DFT results

Task: estimate the r2SCAN meta-GGA result for an isolated Se impurity in CaF2-type CoSi2 (remark: it replaces Si).
Answer: solution energy at the solubility limit 1.76 eV and ΔV 4.4 Å³ per solute atom

Task: estimate the r2SCAN meta-GGA result for an isolated As impurity in cubic TiAl3 (remark: it replaces Ti).
Answer: solution energy at the solubility limit 1.93 eV, ΔV 4.7 Å³ per solute atom and strongest solute–vacancy binding energy among neighboring sites -0.19 eV

Task: estimate the r2SCAN meta-GGA result for an isolated Ge impurity in B2 CoAl (remark: it replaces Al).
Answer: solution energy at the solubility limit 0.19 eV and ΔV 0.5 Å³ per solute atom

Q: What does r2SCAN meta-GGA give for an isolated Co impurity in Hf3Al3C5 (space group P63/mmc) (remark: it replaces Al)?
A: The solution energy at the solubility limit is 1.88 eV, the ΔV is -1.3 Å³ per solute atom and the μ_solute is 1.8 μB.

Q: What does r2SCAN meta-GGA give for an isolated Ag impurity in Zr3CuO (space group Cmcm) (remark: it replaces Cu)?
A: The solution energy at the solubility limit is 0.36 eV and the ΔV is 5.9 Å³ per solute atom.

Q: What does r2SCAN meta-GGA give for an isolated Al impurity in Ga2Ti7O6 (space group C2/m) (remark: it replaces Ga)?
A: The solution energy at the solubility limit is 0.75 eV and the ΔV is 0.8 Å³ per solute atom.

Task: estimate the r2SCAN meta-GGA result for an isolated Ir impurity in CaBe2Ge2-type SrPd2Sb2 (remark: it replaces Pd).
Answer: solution energy at the solubility limit 0.05 eV and ΔV -3.4 Å³ per solute atom

Q: What does r2SCAN meta-GGA give for an isolated Si impurity in famatinite Cu3SbS4 (space group I-42m) (remark: it replaces Sb)?
A: The solution energy at the solubility limit is -0.15 eV and the ΔV is -17.4 Å³ per solute atom.

Task: estimate the r2SCAN meta-GGA result for an isolated In impurity in Ti4GeSi7 (space group I212121) (remark: it replaces Ge).
Answer: solution energy at the solubility limit 1.37 eV and ΔV 8.4 Å³ per solute atom

Task: estimate the r2SCAN meta-GGA result for an isolated Al impurity in YMgCu4 (space group F-43m) (remark: it replaces Cu).
Answer: solution energy at the solubility limit 0.02 eV and ΔV 4.4 Å³ per solute atom

Task: estimate the r2SCAN meta-GGA result for a dilute Pd solute in L12 FeNi3 (space group Pm-3m) (remark: it replaces Ni).
Answer: solution energy at the solubility limit 0.34 eV, ΔV 5.3 Å³ per solute atom and μ_solute 0.3 μB

Q: What does r2SCAN meta-GGA give for an isolated S impurity in CrB-type MnB (remark: it replaces B)?
A: The solution energy at the solubility limit is 3.82 eV and the ΔV is 8.1 Å³ per solute atom.